Calculated properties

| Crystal | Case | Theory | Distance between Ni and its 4th closest Al neighbour [Å] | Ni–Al stretching force constant for the 4th nearest Al atom [eV/Å²] | Ni–Al distance (5th to 6th nearest Al atoms) [Å] | Bond-stretching force constant k between Ni and its 5th through 6th closest Al atoms [eV/Å²] | Distance between Ni and its 4th closest N neighbour [Å] | Ni–N stretching force constant for the 4th nearest N atom [eV/Å²] |
|---|---|---|---|---|---|---|---|---|
| AlN | Ni at an interstitial site (Ni_i), +1 charge state with 1 unpaired e⁻ | DFT-r2SCAN | 2.33 | 5.7 | 2.36 | 4.9 | 2.41 | -0.7 |